DFT results

According to PBE+D3(BJ), ReSTe [P6$_{3}$mc, #186] has a bulk modulus B$_{0}$ of 58 GPa.
According to DFT (PBE), Ga$_{3}$PAs$_{2}$ [I$\bar{4}$m2, #119] (using the In$_{3}$PAs$_{2}$ cell parameters) has a bulk modulus B$_{0}$ of 17 GPa.
At the DFT (PBE) level, ordered Cs$_{0.5}$Rb$_{0.5}$H [P4/mmm, #123] shows a bulk modulus B$_{0}$ of 13 GPa.
At the DFT (PBEsol) level, ScCu$_{2}$AlO$_{4}$ [P$\bar{3}$m1, #164] shows a bulk modulus B$_{0}$ of 160 GPa.